DFT results

Within DFT (PBEsol), a Li₂BaAs₂(100) slab (I4/mmm, tetragonal) (11.2 Å film) is found to have an ionization potential of 2.69 eV.
Within TASK, a freestanding sheet of SrPb₂O₂Cl₂ (C2/m, monoclinic) (1 layer) is found to have an ionization potential of 6.32 eV.
The (10-10) surface of Ag2V3S6Se (P-62m) (9.4 Å film) was studied in r2SCAN meta-GGA (remark: doubtful), where its ionization potential equals 5.02 eV.
Within OFR2, a Cd₃SSe₂(010) slab (Cc, monoclinic) (12.7 Å film) is found to have an ionization potential of 5.71 eV.
Within revTPSS, a freestanding sheet of PoHgSe₂ (C2/m, monoclinic) (2 layers) is found to have an ionization potential of 4.83 eV.
an ordered In₀.₂Ga₀.₂Al₀.₆P(100) slab (Imm2, orthorhombic) (7.8 Å film) was studied in r2SCAN meta-GGA, where its ionization potential equals 5.71 eV.
A freestanding sheet of ordered PtS₀.₇₅Se₁.₂₅ was studied in rev-vdW-DF2 (remark: doubtful), where its ionization potential equals 5.73 eV.
Within PBEsol+D3(BJ), an ordered In₀.₂₅Ga₀.₅Al₀.₂₅P(112̄0) slab (P3m1, trigonal) (9.8 Å film) is found to have an ionization potential of 5.47 eV.
The (110) surface of CsH2N (P21/m) (9.6 Å film) was studied in DFT (PBEsol), where its ionization potential equals 2.81 eV.
Within optB88-vdW, a (001) slab of BaCrO₄ (barium chromate) (Cmcm, orthorhombic) (7.9 Å film) is found to have an ionization potential of 6.86 eV.
A freestanding sheet of KC₂N₅H₄O₆ (P1, triclinic) (2 layers) was studied in r2SCAN+rVV10 (remark: doubtful), where its ionization potential equals 5.52 eV.
a BeAg₂SnS₄(100) slab (I4̄, tetragonal) (11.3 Å film) was studied in r2SCAN+D3(BJ), where its ionization potential equals 5.62 eV.